| Crystal | Space group | System | Functional | Remark | ⁶⁹Ga A-tensor eigenvalue of least magnitude [MHz] | ⁶⁹Ga A-tensor eigenvalue of intermediate magnitude [MHz] | Principal value of A(⁶⁹Ga) with the greatest magnitude [MHz] |
|---|---|---|---|---|---|---|---|
| wurtzite GaN | P63mc | Mn on Ga's site next to S on N's site, charge 0, spin 5/2, about Cs symmetry, nucleus: Ga with 4 N at 1.90 to 1.96 Å, 3.22 Å from the atom with the most spin, mean of 2 alike | HSE06 | the isotropic part lacks core polarization | 10.7 | 11.4 | 13.1 |